Computed values

YAlN2 (#12) was studied in DFT (PBEsol), where its average Y-site bond length (4 nearest neighbors) equals 2.277 Å.